With LDA, we obtain for Zr-substituted wurtzite Zn0.67Mg0.33O (cation-site fraction 4.17%) with compensating cation vacancies (cation-site fraction 4.17%) (zero external stress, random alloy modelled by one Zn28Mg16Zr2O48 SQS, no domain walls) (remark: the same calculation in r2SCAN+rVV10 missed its lab check) a piezoelectric tensor component d33 of 33.1 pm/V, a piezoelectric tensor component d31 of -12.7 pm/V, a piezoelectric tensor component d15 of -9.0 pm/V and an effective piezoelectric coefficient d33,f of a clamped film along c of 13.19 pm/V. Calculations on polar orthorhombic (Pca21) ZrO2 with Gd on 3.12% of the cation sites and F on 1.56% of the anion sites (stress-free, one quasi-random Zr31GdO63F cell, single domain, axis 1 the long one and 3 along the polarization as counted from fluorite) with r²SCAN (remark: not checked against measurements) yield a piezoelectric tensor component d33 of -1.9 pm/V, a piezoelectric tensor component d31 of -3.8 pm/V, a piezoelectric tensor component d32 of -2.9 pm/V, a piezoelectric tensor component d15 of -3.8 pm/V, a piezoelectric tensor component d24 of 8.7 pm/V and an effective piezoelectric coefficient d33,f of a clamped film along c of -3.94 pm/V. Calculations on wurtzite AlN with an In cation site fraction of 25% and every dopant column along c fully occupied (σ = 0, Al36In12N48 supercell, monodomain) with PBEsol (remark: the same calculation in r2SCAN+rVV10 missed its lab check) yield a piezoelectric tensor component d33 of 6.0 pm/V, a piezoelectric tensor component d31 of -2.7 pm/V, a piezoelectric tensor component d15 of -4.3 pm/V and an effective piezoelectric coefficient d33,f of a clamped film along c of 4.29 pm/V. With r²SCAN+rVV10, we obtain for GaN (wurtzite), Mg content 4.17% and Ti content 4.17% of cation sites (zero external stress, random alloy modelled by one Ga44Mg2Ti2N48 SQS, no domain walls) (remark: this method missed its lab check) a piezoelectric tensor component d33 of 3.1 pm/V, a piezoelectric tensor component d31 of -1.5 pm/V, a piezoelectric tensor component d15 of -3.2 pm/V and an effective piezoelectric coefficient d33,f of a clamped film along c of 2.27 pm/V. Calculations on w-AlN with 12.5% of the cation sites occupied by Mg and 12.5% by Zr (dopants in every other c-plane only) (σ = 0, Al36Mg6Zr6N48 supercell, monodomain) with HSE06 (remark: the same calculation in r2SCAN+rVV10 missed its lab check) yield a piezoelectric tensor component d33 of 9.5 pm/V, a piezoelectric tensor component d31 of -3.7 pm/V, a piezoelectric tensor component d15 of -3.8 pm/V and an effective piezoelectric coefficient d33,f of a clamped film along c of 6.37 pm/V. With PBEsol, we obtain for gallium-doped wurtzite Al0.83Sc0.17N (50% of cation sites) (zero external stress, random alloy modelled by one Ga24Al16Sc8N48 SQS, no domain walls) (remark: the same calculation in r2SCAN+rVV10 missed its lab check) a piezoelectric tensor component d33 of 7.4 pm/V, a piezoelectric tensor component d31 of -3.2 pm/V, a piezoelectric tensor component d15 of -3.6 pm/V and an effective piezoelectric coefficient d33,f of a clamped film along c of 4.88 pm/V. Calculations on vacancy-compensated Zn-doped wurtzite GaN (Zn on 6.25% of cation sites, vacancies on 2.08% of N sites) (zero external stress, random alloy modelled by one Ga45Zn3N47 SQS, no domain walls) with HSE06 (remark: the same calculation in r2SCAN+rVV10 missed its lab check) yield a piezoelectric tensor component d33 of 2.8 pm/V, a piezoelectric tensor component d31 of -1.4 pm/V, a piezoelectric tensor component d15 of -3.2 pm/V and an effective piezoelectric coefficient d33,f of a clamped film along c of 2.11 pm/V. Calculations on polar orthorhombic (Pca21) Hf0.5Zr0.5O2 with Ga on 12.5% of the cation sites and compensating vacancies on 3.12% of the O sites (stress-free, one quasi-random Hf14Zr14Ga4O62 cell, single domain, axis 1 the long one and 3 along the polarization as counted from fluorite) with r²SCAN (remark: not checked against measurements; the polar phase is strongly distorted) yield a piezoelectric tensor component d33 of -1.8 pm/V, a piezoelectric tensor component d31 of -4.0 pm/V, a piezoelectric tensor component d32 of -2.4 pm/V, a piezoelectric tensor component d15 of -3.3 pm/V, a piezoelectric tensor component d24 of 8.1 pm/V and an effective piezoelectric coefficient d33,f of a clamped film along c of -3.60 pm/V. With PBEsol, we obtain for polar orthorhombic (Pca2_1) Hf0.5Zr0.5O2, Y on 6.25% of cation sites, compensating O vacancies on 1.56% of O sites, uncompensated O vacancies on 1.56% of O sites (fully relaxed, one Hf15Zr15Y2O62 special quasirandom structure (SQS), single-domain, x_1 along the long axis and x_3 along P, with P referenced to fluorite) (remark: not checked against measurements) a piezoelectric tensor component d33 of -2.9 pm/V, a piezoelectric tensor component d31 of -1.4 pm/V, a piezoelectric tensor component d32 of -2.6 pm/V, a piezoelectric tensor component d15 of -2.7 pm/V, a piezoelectric tensor component d24 of 7.8 pm/V and an effective piezoelectric coefficient d33,f of a clamped film along c of -4.24 pm/V. With PBEsol, we obtain for wurtzite GaN with Y on 25% of the cation sites (stress-free, one quasi-random Ga36Y12N48 cell, single domain) (remark: the same calculation in r2SCAN+rVV10 missed its lab check) a piezoelectric tensor component d33 of 12.4 pm/V, a piezoelectric tensor component d31 of -5.4 pm/V, a piezoelectric tensor component d15 of -5.1 pm/V and an effective piezoelectric coefficient d33,f of a clamped film along c of 7.21 pm/V. Calculations on lutetium-doped wurtzite Al0.83Sc0.17N (4.17% of cation sites) (zero external stress, random alloy modelled by one Al38Sc8Lu2N48 SQS, no domain walls) with HSE06 (remark: the same calculation in r2SCAN+rVV10 missed its lab check) yield a piezoelectric tensor component d33 of 11.5 pm/V, a piezoelectric tensor component d31 of -4.5 pm/V, a piezoelectric tensor component d15 of -2.8 pm/V and an effective piezoelectric coefficient d33,f of a clamped film along c of 7.37 pm/V. With PBEsol, we obtain for AlN (wurtzite), Be content 12.5% and Ge content 12.5% of cation sites (zero external stress, random alloy modelled by one Al36Be6Ge6N48 SQS, no domain walls) (remark: the same calculation in r2SCAN+rVV10 missed its lab check) a piezoelectric tensor component d33 of 5.1 pm/V, a piezoelectric tensor component d31 of -2.1 pm/V, a piezoelectric tensor component d15 of -2.8 pm/V and an effective piezoelectric coefficient d33,f of a clamped film along c of 3.90 pm/V. With HSE06, we obtain for ZrO2:Si in the polar orthorhombic phase at 6.25% cation substitution, the dopants filling adjacent (010) cation planes in turn (σ = 0, Zr30Si2O64 simulation cell, monodomain, direction 1 = longest axis, direction 3 = +P defined from the fluorite structure) (remark: not checked against measurements) a piezoelectric tensor component d33 of -4.2 pm/V, a piezoelectric tensor component d31 of -5.7 pm/V, a piezoelectric tensor component d32 of -0.9 pm/V, a piezoelectric tensor component d15 of -7.6 pm/V, a piezoelectric tensor component d24 of 16.5 pm/V and an effective piezoelectric coefficient d33,f of a clamped film along c of -5.77 pm/V. Calculations on wurtzite Ga0.75Sc0.25N with Gd on 4.17% of the cation sites (stress-free, one quasi-random Ga34Sc12Gd2N48 cell, single domain) with LDA (remark: the same calculation in r2SCAN+rVV10 missed its lab check) yield a piezoelectric tensor component d33 of 12.1 pm/V, a piezoelectric tensor component d31 of -4.8 pm/V, a piezoelectric tensor component d15 of -4.1 pm/V and an effective piezoelectric coefficient d33,f of a clamped film along c of 7.19 pm/V. With r²SCAN, we obtain for Pb-doped polar orthorhombic ZrO2 (Pca2₁) with Pb on 6.25% of cation sites and charge-compensating vacancies on 3.12% of O sites (fully relaxed, one Zr30Pb2O62 special quasirandom structure (SQS), single-domain, x_1 along the long axis and x_3 along P, with P referenced to fluorite) (remark: not checked against measurements) a piezoelectric tensor component d33 of -1.2 pm/V, a piezoelectric tensor component d31 of -4.1 pm/V, a piezoelectric tensor component d32 of -4.3 pm/V, a piezoelectric tensor component d15 of -4.1 pm/V, a piezoelectric tensor component d24 of 8.2 pm/V and an effective piezoelectric coefficient d33,f of a clamped film along c of -3.76 pm/V. With HSE06, we obtain for polar orthorhombic (Pca21) HfO2 with N on 3.12% of the anion sites and F on 3.12% of the anion sites (stress-free, Hf32O60N2F2 cell, single domain, axis 1 the long one and 3 along the polarization as counted from fluorite) (remark: not checked against measurements) a piezoelectric tensor component d33 of -1.0 pm/V, a piezoelectric tensor component d31 of -3.8 pm/V, a piezoelectric tensor component d32 of -1.6 pm/V, a piezoelectric tensor component d15 of -3.4 pm/V, a piezoelectric tensor component d24 of 5.1 pm/V and an effective piezoelectric coefficient d33,f of a clamped film along c of -2.43 pm/V. Calculations on polar orthorhombic (Pca2_1) ZrO2, Sc on 6.25% of cation sites, compensating O vacancies on 1.56% of O sites, uncompensated O vacancies on 3.12% of O sites (fully relaxed, one Zr30Sc2O61 special quasirandom structure (SQS), single-domain, x_1 along the long axis and x_3 along P, with P referenced to fluorite) with PBEsol (remark: not checked against measurements) yield a piezoelectric tensor component d33 of -4.1 pm/V, a piezoelectric tensor component d31 of -0.9 pm/V, a piezoelectric tensor component d32 of -2.8 pm/V, a piezoelectric tensor component d15 of -2.3 pm/V, a piezoelectric tensor component d24 of 10.0 pm/V and an effective piezoelectric coefficient d33,f of a clamped film along c of -5.38 pm/V. With LDA, we obtain for ZnO (wurtzite), Li content 16.7% and Al content 16.7% of cation sites (zero external stress, random alloy modelled by one Zn32Li8Al8O48 SQS, no domain walls) (remark: the same calculation in r2SCAN+rVV10 missed its lab check) a piezoelectric tensor component d33 of 13.3 pm/V, a piezoelectric tensor component d31 of -6.2 pm/V, a piezoelectric tensor component d15 of -12.6 pm/V and an effective piezoelectric coefficient d33,f of a clamped film along c of 7.15 pm/V. With PBEsol, we obtain for polar orthorhombic (Pca21) Hf0.5Zr0.5O2 with La on 3.12% of the cation sites and Ta on 3.12% of the cation sites (stress-free, one quasi-random Hf15Zr15LaTaO64 cell, single domain, axis 1 the long one and 3 along the polarization as counted from fluorite) (remark: not checked against measurements) a piezoelectric tensor component d33 of -2.6 pm/V, a piezoelectric tensor component d31 of -3.3 pm/V, a piezoelectric tensor component d32 of -2.1 pm/V, a piezoelectric tensor component d15 of -3.1 pm/V, a piezoelectric tensor component d24 of 9.0 pm/V and an effective piezoelectric coefficient d33,f of a clamped film along c of -4.31 pm/V. Calculations on polar o-HfO2 (Pca21) with 12.5% Y on the cation sublattice, 3.12% compensating vacancies on the O sublattice and sequential dopant filling of neighboring cation planes normal to the a axis (σ = 0, Hf28Y4O62 simulation cell, monodomain, direction 1 = longest axis, direction 3 = +P defined from the fluorite structure) with HSE06 (remark: not checked against measurements) yield a piezoelectric tensor component d33 of -1.3 pm/V, a piezoelectric tensor component d31 of -0.6 pm/V, a piezoelectric tensor component d32 of -2.3 pm/V, a piezoelectric tensor component d15 of -0.8 pm/V, a piezoelectric tensor component d24 of 8.8 pm/V and an effective piezoelectric coefficient d33,f of a clamped film along c of -2.21 pm/V. Calculations on neodymium-doped wurtzite GaN (16.7% of cation sites) (zero external stress, random alloy modelled by one Ga40Nd8N48 SQS, no domain walls) with LDA (remark: the same calculation in r2SCAN+rVV10 missed its lab check) yield a piezoelectric tensor component d33 of 6.3 pm/V, a piezoelectric tensor component d31 of -3.2 pm/V, a piezoelectric tensor component d15 of -6.1 pm/V and an effective piezoelectric coefficient d33,f of a clamped film along c of 3.87 pm/V. With HSE06, we obtain for wurtzite AlN with Si on 8.33% of the cation sites and C on 8.33% of the anion sites (zero external stress, random alloy modelled by one Al44Si4C4N44 SQS, no domain walls) (remark: the same calculation in r2SCAN+rVV10 missed its lab check) a piezoelectric tensor component d33 of 5.3 pm/V, a piezoelectric tensor component d31 of -2.1 pm/V, a piezoelectric tensor component d15 of -2.4 pm/V and an effective piezoelectric coefficient d33,f of a clamped film along c of 4.12 pm/V. Calculations on AlN (wurtzite), Zn content 8.33% and Ta content 4.17% of cation sites (zero external stress, random alloy modelled by one Al42Zn4Ta2N48 SQS, no domain walls) with r²SCAN+rVV10 (remark: this method missed its lab check) yield a piezoelectric tensor component d33 of 6.2 pm/V, a piezoelectric tensor component d31 of -2.5 pm/V, a piezoelectric tensor component d15 of -2.7 pm/V and an effective piezoelectric coefficient d33,f of a clamped film along c of 4.56 pm/V. Calculations on polar orthorhombic (Pca21) ZrO2 with Lu on 18.8% of the cation sites and compensating vacancies on 4.69% of the O sites (stress-free, one quasi-random Zr26Lu6O61 cell, single domain, axis 1 the long one and 3 along the polarization as counted from fluorite) with r²SCAN (remark: not checked against measurements; the polar phase is strongly distorted; functionals disagree widely) yield a piezoelectric tensor component d33 of 1.5 pm/V and an effective piezoelectric coefficient d33,f of a clamped film along c of 0.79 pm/V. With HSE06, we obtain for polar orthorhombic (space group No. 29) Hf0.5Zr0.5O2 co-substituted with La (3.12% of cation sites) and Ga (3.12% of cation sites) plus compensating O-site vacancies (1.56% of O sites) (fully relaxed, one Hf15Zr15LaGaO63 special quasirandom structure (SQS), single-domain, x_1 along the long axis and x_3 along P, with P referenced to fluorite) (remark: not checked against measurements) a piezoelectric tensor component d33 of -2.0 pm/V, a piezoelectric tensor component d31 of -3.4 pm/V, a piezoelectric tensor component d32 of -2.6 pm/V, a piezoelectric tensor component d15 of -3.1 pm/V, a piezoelectric tensor component d24 of 5.3 pm/V and an effective piezoelectric coefficient d33,f of a clamped film along c of -3.73 pm/V. With HSE06, we obtain for Be-doped polar orthorhombic HfO2 (Pca2₁) with Be on 9.38% of cation sites and charge-compensating vacancies on 4.69% of O sites (fully relaxed, one Hf29Be3O61 special quasirandom structure (SQS), single-domain, x_1 along the long axis and x_3 along P, with P referenced to fluorite) (remark: not checked against measurements; the polar phase is strongly distorted; a more distorted form of the stress-free polar phase is lower) a piezoelectric tensor component d33 of -1.1 pm/V, a piezoelectric tensor component d31 of -3.0 pm/V, a piezoelectric tensor component d32 of -1.6 pm/V, a piezoelectric tensor component d15 of -1.5 pm/V, a piezoelectric tensor component d24 of 6.9 pm/V and an effective piezoelectric coefficient d33,f of a clamped film along c of -2.34 pm/V. Calculations on indium-doped wurtzite GaN (41.7% of cation sites) (zero external stress, random alloy modelled by one Ga28In20N48 SQS, no domain walls) with LDA (remark: the same calculation in r2SCAN+rVV10 missed its lab check) yield a piezoelectric tensor component d33 of 4.7 pm/V, a piezoelectric tensor component d31 of -2.4 pm/V, a piezoelectric tensor component d15 of -5.3 pm/V and an effective piezoelectric coefficient d33,f of a clamped film along c of 3.15 pm/V. With PBEsol, we obtain for polar orthorhombic (Pca21) ZrO2 with La on 12.5% of the cation sites, Ce on 6.25% of the cation sites and compensating vacancies on 3.12% of the O sites (stress-free, one quasi-random Zr26La4Ce2O62 cell, single domain, axis 1 the long one and 3 along the polarization as counted from fluorite) (remark: not checked against measurements; the polar phase is strongly distorted) a piezoelectric tensor component d33 of -1.5 pm/V, a piezoelectric tensor component d31 of 1.1 pm/V, a piezoelectric tensor component d32 of -1.5 pm/V, a piezoelectric tensor component d15 of 4.9 pm/V, a piezoelectric tensor component d24 of 9.5 pm/V and an effective piezoelectric coefficient d33,f of a clamped film along c of -1.70 pm/V. With PBEsol, we obtain for magnesium-doped wurtzite BeO (50% of cation sites) (zero external stress, random alloy modelled by one Be24Mg24O48 SQS, no domain walls) (remark: not checked against measurements) a piezoelectric tensor component d33 of 25.0 pm/V, a piezoelectric tensor component d31 of -10.2 pm/V, a piezoelectric tensor component d15 of -2.8 pm/V and an effective piezoelectric coefficient d33,f of a clamped film along c of 12.37 pm/V. Calculations on Si,Sn-codoped polar orthorhombic HfO2 (Pca2₁) with 3.12% Si and 3.12% Sn on the cation sites (fully relaxed, one Hf30SiSnO64 special quasirandom structure (SQS), single-domain, x_1 along the long axis and x_3 along P, with P referenced to fluorite) with r²SCAN+rVV10 (remark: not checked against measurements) yield a piezoelectric tensor component d33 of -2.6 pm/V, a piezoelectric tensor component d31 of -6.4 pm/V, a piezoelectric tensor component d32 of -1.8 pm/V, a piezoelectric tensor component d15 of -6.2 pm/V, a piezoelectric tensor component d24 of 11.4 pm/V and an effective piezoelectric coefficient d33,f of a clamped film along c of -4.45 pm/V. Calculations on GaN (wurtzite), Li content 12.5% and Nb content 12.5% of cation sites (zero external stress, random alloy modelled by one Ga36Li6Nb6N48 SQS, no domain walls) with HSE06 (remark: the same calculation in r2SCAN+rVV10 missed its lab check; functionals disagree widely) yield a piezoelectric tensor component d33 of -1.7 pm/V and an effective piezoelectric coefficient d33,f of a clamped film along c of -2.48 pm/V. Calculations on polar orthorhombic (space group No. 29) HfO2 co-substituted with Gd (12.5% of cation sites) and Ge (6.25% of cation sites) plus compensating O-site vacancies (3.12% of O sites) (fully relaxed, one Hf26Gd4Ge2O62 special quasirandom structure (SQS), single-domain, x_1 along the long axis and x_3 along P, with P referenced to fluorite) with r²SCAN (remark: not checked against measurements) yield a piezoelectric tensor component d33 of -1.1 pm/V, a piezoelectric tensor component d31 of -0.3 pm/V, a piezoelectric tensor component d32 of -1.4 pm/V, a piezoelectric tensor component d15 of 3.0 pm/V, a piezoelectric tensor component d24 of 15.2 pm/V and an effective piezoelectric coefficient d33,f of a clamped film along c of -1.74 pm/V.